## GaInNAs(11-20) (space group P3m1), 3.8 Å thick layer
DFT-PBEsol results
mean nearest-neighbor separation: 2.030 Å
z_max − z_min of the slab's atomic positions: 2.968 Å
minimum interatomic distance: 1.834 Å

## C40 Sn2Hf(0001), 5.1 Å thick layer
DFT-PBEsol results
mean nearest-neighbor separation: 2.872 Å
z_max − z_min of the slab's atomic positions: 2.777 Å
minimum interatomic distance: 2.872 Å

## MnFeNi (space group I4mm), (110) surface, 3.5 Å film
DFT-PBE results
remark: not the ground state
mean nearest-neighbor separation: 2.423 Å
z_max − z_min of the slab's atomic positions: 2.078 Å
minimum interatomic distance: 2.388 Å

## LaOBiS2 (space group P4/nmm), 2D form, 1L nanosheet
PBE+D3(BJ) results
mean nearest-neighbor separation: 2.513 Å
height difference Δz between the highest and lowest atoms: 10.92 Å
lattice parameter a: 4.013 Å